DFT results

According to r²SCAN+rVV10 on r²SCAN geometries, the recoil ejection of HfF from the surface of reconstructed clean m-HfO<sub>2</sub>(001) surface, subsequently with O exchanged for 2 F (8.5 per nm²) (HfF pushed outward along the surface normal as a whole, 1 Hf-O and 5 Hf-F bonds to the substrate, Hf 1.57 Å under the highest atom, 1.06 nm² surface cell, 0 K) (remark: not checked against measurements) has an energy required to fully detach neutral HfF without re-optimisation of either fragment of 21.83 eV.